InSc2YN4 in P2/m, +1% uniaxial strain along [001], other dimensions held by GGA-PBE -> hole mass (harmonic mean over directions) 0.413 m_e, energy relative to the unstrained cell 1.232 meV/atom, uniaxial stress, positive in tension 3.329 GPa
Zn5PbS6 in P3m1 by GGA-PBE -> hole mass (harmonic mean over directions) 0.549 m_e
YGa2N3 in Immm by WC (remark: doubtful) -> hole mass (harmonic mean over directions) 0.626 m_e
NaLiS2 in P3m1 by GGA-PBEsol -> hole mass (harmonic mean over directions) 1.294 m_e